Computed values

Q: What does GGA-PBEsol give for Mg4SiGeO8 [F-43m, no. 216]?
A: The average electron effective mass is 0.36 m_0.

Q: What does r²SCAN give for Mn2As3P5 [P1, no. 1] (remark: doubtful: the gap is so narrow that the bands may be inverted)?
A: The average electron effective mass is 0.94 m_0.